Calculated properties

Task: estimate the PBE result for a Sn_Zr center (site 1 of 2) in rhombohedral ordered Hf₀.₂Zr₀.₈N (R3̄m, no. 166) (25% Sn-doped).
Answer: near-Fermi-level density of states (DOS, window half-width ≈ 0.4 eV) 0.213 states/eV per atom